Simulation summary

C2H5 on N(CH3)2-precovered Mo(110) (4.5 N(CH3)2/nm²) (supercell area of 1.12 nm²) was studied in rev-vdW-DF2 (remark: the layer rearranges into a higher form than its reference, and a lower one may exist), where its net Bader charge on the adsorbate equals -0.52 e, its work function change on adsorption equals -0.14 eV and its highest harmonic wavenumber of the adsorbate equals 2999 cm-1.

Within rev-vdW-DF2, CH2CHCH2 on PtSi(011) (axes b < a < c), Si termination, precovered with 15.8 Si per nm² (supercell area of 1.58 nm²) (remark: the surface itself rearranges; the search may have missed a lower arrangement of the layer) is found to have a net Bader charge on the adsorbate of -1.81 e, a work function change on adsorption of -0.28 eV and a highest harmonic wavenumber of the adsorbate of 2968 cm-1.

AsH3 on an otherwise clean Al(111) surface (molecularly adsorbed at 0.91 per nm²) was studied in r2SCAN+rVV10 (remark: some Bader basins are ill defined), where its net Bader charge on the adsorbate equals -0.07 e.

RuCl2(CO)3* on CsCl-structured RuSi(110), Ru/Si-terminated, precovered with 14.4 Si nm⁻² (supercell area of 0.97 nm²) was studied in rev-vdW-DF2 (remark: the surface itself rearranges), where its net Bader charge on the adsorbate equals -0.72 e, its work function change on adsorption equals 0.70 eV and its highest harmonic wavenumber of the adsorbate equals 2075 cm-1.

Within rev-vdW-DF2, NbCl5 adsorbed on Si-terminated NbSi2(10-12) precovered with 16.9 Nb per nm² (1.53 nm² cell) (remark: the surface itself rearranges; the layer rearranges into a lower form than its reference; an adsorbed state may be short-lived; it may split as it lands; the layer is metastable) is found to have a net Bader charge on the adsorbate of -2.11 e, a work function change on adsorption of 0.58 eV and a highest harmonic wavenumber of the adsorbate of 312 cm-1.

CH3O adsorbed on Rh(211) precovered with 2.8 CH2CHCH2 per nm² (1.07 nm² cell) was studied in rev-vdW-DF2, where its net Bader charge on the adsorbate equals -0.46 e, its work function change on adsorption equals -0.06 eV and its highest harmonic wavenumber of the adsorbate equals 2954 cm-1.

Within r2SCAN+rVV10, MgCp2 adsorbed on bare Cu2O(111) (coverage 0.81 per nm², intact) (remark: partly dissociated, with a bond stretched by over 18%; a bond of the surface opens) is found to have a net Bader charge on the adsorbate of 0.56 e and a vacuum level shift on adsorption of -0.40 eV.

SiH2I2 at Ni-terminated Ni2Si(100) (δ phase, b < a < c axis convention) precovered by 2.9 PF3 per nm² (supercell area of 1.05 nm²) was studied in rev-vdW-DF2 (remark: the layer rearranges into a higher form than its reference, and a lower one may exist; a pose with a barely broken bond is lower; an adsorbate has partly split; an adsorbed state may be short-lived; it may split as it lands), where its net Bader charge on the adsorbate equals 0.12 e, its work function change on adsorption equals -0.39 eV and its highest harmonic wavenumber of the adsorbate equals 2144 cm-1.

Within r2SCAN+rVV10, CF2/fluorinated rutile-GeO2(110) (F_t 5.6 nm⁻², F_br 5.6 nm⁻²) (molecularly adsorbed at 0.93 per nm²) (remark: at best metastable, as a reacted form is lower in r2SCAN+rVV10) is found to have a net Bader charge on the adsorbate of 0.04 e and a vacuum level shift on adsorption of -0.23 eV.

Within r2SCAN+rVV10, N2O/hexagonal La2O3(0001) (clean) (molecularly adsorbed at 0.83 per nm²) is found to have a net Bader charge on the adsorbate of -0.02 e and a vacuum level shift on adsorption of -0.10 eV.

Within rev-vdW-DF2, atomic Al adsorbed on Al-terminated Al3Ti(110) precovered with 5.7 Al(CH3) per nm² (supercell area of 1.4 nm²) (remark: the layer rearranges into a lower form than its reference; the search may have missed a lower arrangement of the layer) is found to have a net Bader charge on the adsorbate of -0.15 e, a work function change on adsorption of 0.05 eV and a highest harmonic wavenumber of the adsorbate of 206 cm-1.

Within rev-vdW-DF2, Si2H6 adsorbed on Ru(0001) precovered with 1.3 hfac per nm² (1.59 nm² cell, hfac: hexafluoroacetylacetonate) (remark: an adsorbed state may be short-lived; only a state on top of the layer, and a chemisorbed one may have been missed; it may split as it lands) is found to have a net Bader charge on the adsorbate of 0.03 e, a work function change on adsorption of -0.08 eV and a highest harmonic wavenumber of the adsorbate of 2174 cm-1.

N2H4 adsorbed on bare Ni(111) (coverage 1.20 per nm², intact) was studied in r2SCAN+rVV10, where its net Bader charge on the adsorbate equals 0.14 e, its work function change on adsorption equals -1.69 eV and its magnitude of the adsorbate's Hirshfeld spin moment equals 0.04 μB.

Within rev-vdW-DF2, Ir(EtCp)(chd) adsorbed on Ir(211) precovered with 7.7 O per nm² (1.82 nm² cell, chd: 1,3-cyclohexadiene) (remark: an adsorbate's ring lies on the surface, and has nearly left its metal) is found to have a net Bader charge on the adsorbate of 0.37 e.

Within rev-vdW-DF2, adsorbed Ni(NO) on Al-terminated Ni2Al3(10-11) (remark: a ligand is bound by another atom than usual; some starts fell apart, so it may be short-lived) is found to have a net Bader charge on the adsorbate of -3.63 e, a work function change on adsorption (one adsorbate per 1.21 nm²) of 0.40 eV and a highest harmonic wavenumber of the adsorbate of 616 cm-1.

aniline adsorbed on chlorinated α-Al2O3(0001), with 5.1 terminal Cl and 5.1 bridging OH per nm² (molecularly adsorbed at 0.73 per nm²) was studied in r2SCAN+rVV10 (remark: distant slab atoms move, so it may depend on the cell's size; at best metastable, as a reacted form is lower in r2SCAN+rVV10), where its net Bader charge on the adsorbate equals 0.02 e and its vacuum level shift on adsorption equals -0.95 eV.

H2 adsorbed on the (100) face of CoSi terminated by both cobalt and silicon and already bearing 13.7 silicon adatoms per square nanometer (supercell area of 1.17 nm²) was studied in rev-vdW-DF2, where its net Bader charge on the adsorbate equals -0.01 e, its work function change on adsorption equals -0.01 eV and its highest harmonic wavenumber of the adsorbate equals 4265 cm-1.

Within rev-vdW-DF2, an adsorbed H atom on the Si-terminated tetragonal WSi2(112) surface precovered with 12.1 Si atoms/nm² (supercell area of 1.24 nm²) (remark: the surface itself rearranges) is found to have a net Bader charge on the adsorbate of -0.60 e, a work function change on adsorption of -0.21 eV and a highest harmonic wavenumber of the adsorbate of 2080 cm-1.

Within r2SCAN+rVV10, EtSH adsorbed on AlN(0001), with three F for every four top Al atoms (molecularly adsorbed at 1.00 per nm²) (remark: the slab has an unscreened polarization field; a bond of the surface opens) is found to have a net Bader charge on the adsorbate of 0.07 e and a vacuum level shift on adsorption of -0.02 eV.

RhF6_ad on the RhAl(110) facet terminated by both Al and Rh and already bearing CH3 at a surface density of 5.9 nm⁻² (supercell area of 1.01 nm²) was studied in rev-vdW-DF2 (remark: a pose with a barely broken bond is lower; an adsorbed state may be short-lived; it may split as it lands), where its net Bader charge on the adsorbate equals -2.54 e, its work function change on adsorption equals 1.61 eV and its highest harmonic wavenumber of the adsorbate equals 604 cm-1.

Within r2SCAN+rVV10, SiH3(NMe2) adsorbed on 4H-SiC(000-1), with one H on each top C atom (molecularly adsorbed at 1.02 per nm²) is found to have a net Bader charge on the adsorbate of 0.00 e and a vacuum level shift on adsorption of -0.08 eV.

Within rev-vdW-DF2, SiHCl2 adsorbed on Ni/Si-terminated NiSi(111) precovered with 7.8 Ni per nm² (1.16 nm² cell) (remark: an adsorbed state may be short-lived) is found to have a net Bader charge on the adsorbate of -0.09 e, a work function change on adsorption of 0.14 eV and a highest harmonic wavenumber of the adsorbate of 2144 cm-1.

Within r2SCAN+rVV10, adsorbed NO on θ-phase TaN(0001) with every next-layer N site taken by NH (molecularly adsorbed at 1.12 per nm²) (remark: an idealized termination; a bond of the surface opens) is found to have a net Bader charge on the adsorbate of -0.36 e, a work function change on adsorption of 0.88 eV and a magnitude of the adsorbate's Hirshfeld spin moment of 0.00 μB.

Within r2SCAN+rVV10, WCl5 on clean In0.5Ga0.5As(110) (molecularly adsorbed at 0.69 per nm²) (remark: the gap nearly closes, so it's sensitive to the cell and method; the alloy is an ordered stand-in) is found to have a net Bader charge on the adsorbate of -0.51 e, a vacuum level shift on adsorption of 0.38 eV and a magnitude of the adsorbate's Hirshfeld spin moment of 1.03 μB.

WCl5 adsorbed on Ge(100)-(2×1), with one OH and one H on each dimer, and every OH on the same side of the row (coverage 0.78 per nm², intact) was studied in r2SCAN+rVV10 (remark: a bond of the surface opens), where its net Bader charge on the adsorbate equals -0.45 e, its vacuum level shift on adsorption equals 1.11 eV and its magnitude of the adsorbate's Hirshfeld spin moment equals 1.01 μB.

Within rev-vdW-DF2, atomic H adsorbed on Si-terminated C54-TiSi2(111) precovered with 15.4 F per nm² (supercell area of 1.36 nm²) (remark: the surface itself rearranges; the layer rearranges into a lower form than its reference; an adsorbed state may be short-lived; the layer has a lower arrangement that the search missed; may include a further rebuilding of the surface) is found to have a net Bader charge on the adsorbate of -0.59 e, a work function change on adsorption of -0.52 eV and a highest harmonic wavenumber of the adsorbate of 2302 cm-1.

AlI3 adsorbed on an aluminum-terminated Al3Ta(110) slab precovered with 15.1 fluorine atoms per nm² (supercell area of 1.4 nm²) was studied in rev-vdW-DF2 (remark: the surface itself rearranges; the layer rearranges into a lower form than its reference; it may split as it lands; the layer has a lower arrangement that the search missed; the search may have missed a lower arrangement of the layer; may include a further rebuilding of the surface), where its net Bader charge on the adsorbate equals 0.20 e, its work function change on adsorption equals -0.28 eV and its highest harmonic wavenumber of the adsorbate equals 416 cm-1.

Within rev-vdW-DF2, SiCl2(ads) on Mo3Si(110) with Si termination and a precoverage of 14.8 Si/nm² (supercell area of 1.35 nm²) (remark: an adsorbed state may be short-lived; the layer has a lower arrangement that the search missed) is found to have a net Bader charge on the adsorbate of -0.20 e, a work function change on adsorption of 0.26 eV and a highest harmonic wavenumber of the adsorbate of 496 cm-1.

Within rev-vdW-DF2, Ru(acac)3 adsorbed on Al-terminated RuAl(100) precovered with 22.3 Ru per nm² (1.61 nm² cell, acac: acetylacetonate) (remark: the search may have missed a lower arrangement of the layer) is found to have a net Bader charge on the adsorbate of -1.63 e, a work function change on adsorption of -1.26 eV and a highest harmonic wavenumber of the adsorbate of 3109 cm-1.

RuO4 on clean GaAs(110) (molecularly adsorbed at 0.74 per nm²) was studied in r2SCAN+rVV10 (remark: partly dissociated, with a bond stretched by over 18%; a bond of the surface opens), where its net Bader charge on the adsorbate equals -1.94 e and its vacuum level shift on adsorption equals 0.24 eV.

Within r2SCAN+rVV10, Mo(CO)6 on fluorinated bixbyite Y2O3(111) (3.1 bridging F/nm²) (molecularly adsorbed at 0.52 per nm²) (remark: a bond of the surface opens) is found to have a net Bader charge on the adsorbate of -0.39 e and a vacuum level shift on adsorption of 0.58 eV.

SiH2Cl2 on clean GaP(110) (molecularly adsorbed at 0.80 per nm²) was studied in r2SCAN+rVV10 (remark: at best metastable, as a reacted form is lower in r2SCAN+rVV10), where its net Bader charge on the adsorbate equals 0.01 e and its vacuum level shift on adsorption equals -0.67 eV.